AM05 gives Ga5AlN2As4 (space group Cm) a density of states within about 0.4 eV of the Fermi energy of 0.033 states/eV per atom.
DFT (r2SCAN) gives a Li_Cu center (site 1 of 2) in RhCu3 (space group I4/mmm) (1 in 24) a density of states within about 0.4 eV of the Fermi energy of 0.785 states/eV per atom.
r²SCAN+SOC predicts that a neutral N interstitial in CaLa2CSn (space group P4/mmm) (30-atom cell) has a density of states within about 0.4 eV of the Fermi energy of 0.324 states/eV per atom.
MS2 gives Ni substituting for Ti in L12 TiAl3 (space group Pm-3m) (25% Ni) a density of states within about 0.4 eV of the Fermi energy of 0.414 states/eV per atom.
DFT (r2SCAN) predicts that La2Zn3GaGe4 (space group P-4m2) has a density of states within about 0.4 eV of the Fermi energy of 0.311 states/eV per atom.
OFR2 gives a neutral Sn vacancy (site 3 of 3) in SrNb6Sn6 (space group P6/mmm) (26-atom cell) a density of states within about 0.4 eV of the Fermi energy of 0.545 states/eV per atom.
HISS gives CaPt4Ge2 (space group P42/mnm) a density of states within about 0.4 eV of the Fermi energy of 0.317 states/eV per atom.
TM predicts that La2Cu2O5 (space group Pbam) has a density of states within about 0.4 eV of the Fermi energy of 0.245 states/eV per atom.